We ran DFT-r2SCAN on Sr4Al6CrO16 in I-4m2 and found that its formation energy is -3.15 eV per atom.
We ran DFT-r2SCAN on La2NCl3 in Ibam, orthorhombic and found that its formation energy is -2.55 eV per atom.